DFT results

Calculations on the chalcopyrite BeGeP2 (110) surface (slab: large) with the study of adsorption in HSE06+D4 (starting from r2SCAN's structures) yield a HSE06-D4 adsorption energy of CO of -0.84 eV. With the study of adsorption in HSE06+D4 (starting from r2SCAN's structures), we obtain for the BaSm2PdO5 (101) surface (P4/mbm) a HSE06-D4 adsorption energy of CO of -2.17 eV. Calculations on the Cu2Ga2GeSiS8 (010) surface (C2) (slab: large) with the study of adsorption in HSE06+D4 (starting from r2SCAN's structures) (remark: on one of two sides that nearly tie) yield a HSE06-D4 adsorption energy of CO of -0.86 eV. With the study of adsorption in HSE06+D4 (starting from r2SCAN+rVV10's structures), we obtain for the ZrSnS3 (001) surface (Pnma) a HSE06-D4 adsorption energy of CO of -0.16 eV. With the study of adsorption in HSE06+D4 (starting from r2SCAN's structures), we obtain for the spinel MnGa2O4 (100) surface (slab: large) a HSE06-D4 adsorption energy of CO of -0.62 eV. Calculations on the (001) surface of Ag10GaAl5F28 (P4/m) (slab: large) with the study of adsorption in HSE06+D4 (starting from r2SCAN+rVV10's structures) (remark: on one of two sides that nearly tie) yield a HSE06-D4 adsorption energy of CO of -0.86 eV. Calculations on the Sm2YAu3Sb4 (110) surface (I-42d) with the study of adsorption in HSE06+D4 (starting from r2SCAN's structures) yield a HSE06-D4 adsorption energy of CO of -0.82 eV. With the study of adsorption in HSE06+D4 (starting from r2SCAN+rVV10's structures), we obtain for the ZnCoSe2 (100) surface (I-42d) (slab: large) a HSE06-D4 adsorption energy of CO of -0.32 eV. Calculations on the Zn3CoSe4 (010) surface (Pmc21) with the study of adsorption in HSE06+D4 (starting from r2SCAN's structures) yield a HSE06-D4 adsorption energy of CO of -0.35 eV. Calculations on the (100) surface of kesterite Cu2ZnGeS4 (I-4) (slab: large) with the study of adsorption in HSE06+D4 (starting from r2SCAN's structures) yield a HSE06-D4 adsorption energy of CO of -0.96 eV. With the study of adsorption in HSE06+D4 (starting from r2SCAN's structures), we obtain for the wolframite-type NiWO4 (010) surface (slab: large) a HSE06-D4 adsorption energy of CO of -0.60 eV. Calculations on the spinel HgAl2S4 (311) surface with the study of adsorption in HSE06+D4 (starting from r2SCAN+rVV10's structures) yield a HSE06-D4 adsorption energy of CO of -0.77 eV.